formula; symmetry; theory; worst-axis resistivity scaling figure of merit ρ0 × λ [×10⁻¹⁶ Ω m²]
monoclinic Y6Ge3TeSe2; C2/m, monoclinic; r2SCAN+rVV10; 88.9